DFT results

Calculations on Zr6N [P-31m] with GGA-PBEsol yield a density of states within about 0.4 eV of the Fermi level of 0.931 states/eV per atom.